With HSE06, we obtain for Cs6Cr2O7 in P21/c a calculated minimum direct energy gap of 3.24 eV, a D_calc of 4.74 g/cc and a decomposition energy ΔEd (compound minus competing phases) of -17 meV atom⁻¹.
Calculations on the (110) monoclinic La3B2N3 surface in P2/m, monoclinic with r2SCAN yield a workfunction of 2.01 eV.
With r2SCAN, we obtain for the (110) cubic Fe11Si5 surface in Pm-3m, cubic an adsorption energy E_ads of H at the r2SCAN level of -1.01 eV, an adsorption energy E_ads of S at the r2SCAN level of -2.47 eV and an E_ads(H) − E_ads(S) (r2SCAN) of 1.46 eV.
Calculations on cubic CuIn5S8 in F-43m, cubic with r2SCAN+rVV10 yield a K0 of 80 GPa.
With HSE06, we obtain for triclinic SrCaYBiO6 in P-1, triclinic a calculated minimum direct energy gap of 4.05 eV.
With r2SCAN+rVV10, we obtain for the (103) surface of BiSc3Te2 in Immm a workfunction of 3.52 eV.
Calculations on orthorhombic Hg3SbO4(BO3) in Pna2_1, orthorhombic with DD-r2SCANH with spin-orbit coupling yield a DD-r2SCANH minimum direct gap minus fundamental gap of 0.06 eV.
Calculations on rhombohedral SrZr(BO3)2 in R-3, rhombohedral with HSE06 yield a calculated minimum direct energy gap of 6.52 eV.
With r2SCAN, we obtain for the (21-30) hexagonal Co3Ga surface in P6_3/mmc, hexagonal a workfunction of 4.59 eV.
With r2SCAN, we obtain for orthorhombic BaAuIn2 in Cmcm, orthorhombic a net magnetization of 0.00 Bohr magnetons per atom.
With r2SCAN+rVV10, we obtain for tetragonal LiAgGa2S4 in I-4, tetragonal a rigidity modulus of 22 GPa and a modulus of elasticity of 60 GPa.
Calculations on the (116) tetragonal CdI2 surface in I-42d, tetragonal with r2SCAN+rVV10 yield a surface formation energy of 0.30 J m⁻².
Calculations on cubic Cu6TaNbSe8 in F-43m, cubic with r2SCAN yield an atomic volume of 22.7 Å^3/atom.
With the study of a defect (r2SCAN+rVV10, against HSE06's band edges), we obtain for interstitial H in In3GaSb4 in P-43m a formation energy of the defect with the Fermi level at mid-gap, under growth conditions that favour it of 1.72 eV.
With r2SCAN, we obtain for a neutral vacant Zn site (VZn) in orthorhombic BaZn2As2 a ΔM_tot per vacancy of 0.00 Bohr magnetons.
Calculations on Sc4Ga2O in I4/mmm with r2SCAN yield a crystal elongation from the Wulff construction of 1, a Wulff shape flatness of 1.28, an area fraction of the dominant facet family in the Wulff shape of 30 %, an average surface energy of the equilibrium crystal shape of 1.262 J m⁻², a formation energy ΔEf for a 5 nm crystallite of -1.158 eV/atom and a sphericity of the Wulff shape of 0.93.